Computed values

cubic Sr₃Ni₄Zn₄ (space group #217) by a calculation of the electrons' pair interaction (RPA screening on LDA's bands, with Morel-Anderson retardation) → Coulomb repulsion μ* for phonons of 25 meV 0.16